{"formula": "CaTi4O9", "sg": "P4/n", "xc": "r²SCAN", "lattice contribution to the thermal conductivity along a at 300 K (Boltzmann transport, r2SCAN functional) [W/mK]": 6.11, "κL along b at 300 K (r2SCAN, phonon BTE) [W/mK]": 6.11, "lattice thermal conductivity along the c axis at 300 K (BTE, r2SCAN) [W/mK]": 4.10, "mean free path above which phonons carry half of the heat at 300 K (Boltzmann transport, r²SCAN) [nm]": 22.3, "isotope-pure κph at T = 300 K, averaged over directions (BTE, r2SCAN) [W/mK]": 5.50, "four-phonon scattering fraction for heat-carrying modes at 300 K from the Boltzmann transport equation with r2SCAN [%]": 4.8}
{"formula": "orthorhombic Mg₂InPN₄", "sg": "Pmn2₁, orthorhombic", "xc": "r²SCAN", "lattice contribution to the thermal conductivity along a at 300 K (Boltzmann transport, r2SCAN functional) [W/mK]": 33.31, "κL along b at 300 K (r2SCAN, phonon BTE) [W/mK]": 25.17, "lattice thermal conductivity along the c axis at 300 K (BTE, r2SCAN) [W/mK]": 31.98, "mean free path above which phonons carry half of the heat at 300 K (Boltzmann transport, r²SCAN) [nm]": 357.8, "isotope-pure κph at T = 300 K, averaged over directions (BTE, r2SCAN) [W/mK]": 30.72, "four-phonon scattering fraction for heat-carrying modes at 300 K from the Boltzmann transport equation with r2SCAN [%]": 2.1}
{"formula": "rhombohedral RbScPo₂", "sg": "R3̄m, rhombohedral", "xc": "r²SCAN", "lattice contribution to the thermal conductivity along a at 300 K (Boltzmann transport, r2SCAN functional) [W/mK]": 2.36, "κL along b at 300 K (r2SCAN, phonon BTE) [W/mK]": 2.36, "lattice thermal conductivity along the c axis at 300 K (BTE, r2SCAN) [W/mK]": 1.93, "mean free path above which phonons carry half of the heat at 300 K (Boltzmann transport, r²SCAN) [nm]": 12.8, "isotope-pure κph at T = 300 K, averaged over directions (BTE, r2SCAN) [W/mK]": 2.22, "four-phonon scattering fraction for heat-carrying modes at 300 K from the Boltzmann transport equation with r2SCAN [%]": 11.6}
{"formula": "orthorhombic Na-In-Sn compound NaInSn₂", "sg": "P2₁2₁2₁, orthorhombic", "xc": "r²SCAN", "lattice contribution to the thermal conductivity along a at 300 K (Boltzmann transport, r2SCAN functional) [W/mK]": 1.05, "κL along b at 300 K (r2SCAN, phonon BTE) [W/mK]": 0.74, "lattice thermal conductivity along the c axis at 300 K (BTE, r2SCAN) [W/mK]": 0.78, "mean free path above which phonons carry half of the heat at 300 K (Boltzmann transport, r²SCAN) [nm]": 26.7, "isotope-pure κph at T = 300 K, averaged over directions (BTE, r2SCAN) [W/mK]": 0.86, "four-phonon scattering fraction for heat-carrying modes at 300 K from the Boltzmann transport equation with r2SCAN [%]": 12.6}
{"formula": "rhombohedral Ge₂Se₃", "sg": "R3̄m, rhombohedral", "xc": "r2SCAN+rVV10", "remark": "without scattering by electrons; metallic, and in good metals electrons carry most of the heat; the lattice part leaves out scattering by electrons, so may be too high", "lattice contribution to the thermal conductivity along a at 300 K (Boltzmann transport, r2SCAN functional) [W/mK]": 3.96, "κL along b at 300 K (r2SCAN, phonon BTE) [W/mK]": 3.96, "lattice thermal conductivity along the c axis at 300 K (BTE, r2SCAN) [W/mK]": 0.81, "isotope-pure κph at T = 300 K, averaged over directions (BTE, r2SCAN) [W/mK]": 2.96, "highest directional κL at 300 K (r2SCAN+vdW) [W/mK]": 4.0}
{"formula": "orthorhombic Mg₂CdTeSe₂", "sg": "Cmc2₁, orthorhombic", "xc": "r²SCAN", "lattice contribution to the thermal conductivity along a at 300 K (Boltzmann transport, r2SCAN functional) [W/mK]": 4.23, "κL along b at 300 K (r2SCAN, phonon BTE) [W/mK]": 4.71, "lattice thermal conductivity along the c axis at 300 K (BTE, r2SCAN) [W/mK]": 5.58, "mean free path above which phonons carry half of the heat at 300 K (Boltzmann transport, r²SCAN) [nm]": 101.5, "isotope-pure κph at T = 300 K, averaged over directions (BTE, r2SCAN) [W/mK]": 4.97, "four-phonon scattering fraction for heat-carrying modes at 300 K from the Boltzmann transport equation with r2SCAN [%]": 15.0}
{"formula": "cubic Mg₃ZnTe₄ (magnesium zinc telluride)", "sg": "P4̄3m, cubic", "xc": "r²SCAN", "lattice contribution to the thermal conductivity along a at 300 K (Boltzmann transport, r2SCAN functional) [W/mK]": 11.65, "κL along b at 300 K (r2SCAN, phonon BTE) [W/mK]": 11.65, "lattice thermal conductivity along the c axis at 300 K (BTE, r2SCAN) [W/mK]": 11.65, "mean free path above which phonons carry half of the heat at 300 K (Boltzmann transport, r²SCAN) [nm]": 195.4, "isotope-pure κph at T = 300 K, averaged over directions (BTE, r2SCAN) [W/mK]": 12.14, "four-phonon scattering fraction for heat-carrying modes at 300 K from the Boltzmann transport equation with r2SCAN [%]": 17.5}
{"formula": "trigonal Mg₄Nb₂O₉ (magnesium niobium oxide)", "sg": "P3̄c1, trigonal", "xc": "r²SCAN", "lattice contribution to the thermal conductivity along a at 300 K (Boltzmann transport, r2SCAN functional) [W/mK]": 7.44, "κL along b at 300 K (r2SCAN, phonon BTE) [W/mK]": 7.44, "lattice thermal conductivity along the c axis at 300 K (BTE, r2SCAN) [W/mK]": 7.96, "mean free path above which phonons carry half of the heat at 300 K (Boltzmann transport, r²SCAN) [nm]": 49.0, "isotope-pure κph at T = 300 K, averaged over directions (BTE, r2SCAN) [W/mK]": 7.69, "four-phonon scattering fraction for heat-carrying modes at 300 K from the Boltzmann transport equation with r2SCAN [%]": 4.6}
{"formula": "wurtz-stannite Cu₂CdSiSe₄", "xc": "r²SCAN", "lattice contribution to the thermal conductivity along a at 300 K (Boltzmann transport, r2SCAN functional) [W/mK]": 3.11, "κL along b at 300 K (r2SCAN, phonon BTE) [W/mK]": 2.21, "lattice thermal conductivity along the c axis at 300 K (BTE, r2SCAN) [W/mK]": 3.25, "mean free path above which phonons carry half of the heat at 300 K (Boltzmann transport, r²SCAN) [nm]": 140.5, "isotope-pure κph at T = 300 K, averaged over directions (BTE, r2SCAN) [W/mK]": 2.88, "four-phonon scattering fraction for heat-carrying modes at 300 K from the Boltzmann transport equation with r2SCAN [%]": 14.3}
{"formula": "monoclinic Ba₃Si₂As₄", "sg": "C2/c, monoclinic", "xc": "r²SCAN", "lattice contribution to the thermal conductivity along a at 300 K (Boltzmann transport, r2SCAN functional) [W/mK]": 1.20, "κL along b at 300 K (r2SCAN, phonon BTE) [W/mK]": 0.95, "lattice thermal conductivity along the c axis at 300 K (BTE, r2SCAN) [W/mK]": 1.09, "mean free path above which phonons carry half of the heat at 300 K (Boltzmann transport, r²SCAN) [nm]": 18.4, "isotope-pure κph at T = 300 K, averaged over directions (BTE, r2SCAN) [W/mK]": 1.15, "four-phonon scattering fraction for heat-carrying modes at 300 K from the Boltzmann transport equation with r2SCAN [%]": 13.0}
{"formula": "rhombohedral CdZnSeS", "sg": "R3m, rhombohedral", "xc": "r²SCAN", "lattice contribution to the thermal conductivity along a at 300 K (Boltzmann transport, r2SCAN functional) [W/mK]": 5.41, "κL along b at 300 K (r2SCAN, phonon BTE) [W/mK]": 5.41, "lattice thermal conductivity along the c axis at 300 K (BTE, r2SCAN) [W/mK]": 5.89, "mean free path above which phonons carry half of the heat at 300 K (Boltzmann transport, r²SCAN) [nm]": 114.7, "isotope-pure κph at T = 300 K, averaged over directions (BTE, r2SCAN) [W/mK]": 5.67, "four-phonon scattering fraction for heat-carrying modes at 300 K from the Boltzmann transport equation with r2SCAN [%]": 22.0}
{"formula": "rhombohedral Y₂(CN₂)₃", "sg": "R3̄c, rhombohedral", "xc": "r²SCAN", "lattice contribution to the thermal conductivity along a at 300 K (Boltzmann transport, r2SCAN functional) [W/mK]": 2.46, "κL along b at 300 K (r2SCAN, phonon BTE) [W/mK]": 2.46, "lattice thermal conductivity along the c axis at 300 K (BTE, r2SCAN) [W/mK]": 3.92, "mean free path above which phonons carry half of the heat at 300 K (Boltzmann transport, r²SCAN) [nm]": 18.2, "isotope-pure κph at T = 300 K, averaged over directions (BTE, r2SCAN) [W/mK]": 2.95, "four-phonon scattering fraction for heat-carrying modes at 300 K from the Boltzmann transport equation with r2SCAN [%]": 42.0}